## cubic triniobium aluminide (Nb3Al) (space group #223), freestanding nanowire (growth direction [100], diameter 0.59 nm), wire stoichiometry Al2Nb6, 8 atoms in the 1D unit cell
r²SCAN results
fraction of bulk bonds broken in the ideal cut (bond cutoff 3.49 Å): 48 %
ratio of undercoordinated to total atoms N_uc/N_tot for the ideal bulk truncation: 100 %